Calculated properties

A neutral indium self-interstitial (In_i) in InGa3Se4Te2 (space group Cm) (periodic cell with 30 atoms) was studied in r²SCAN, where its largest displacement of a host atom equals 0.419 Å.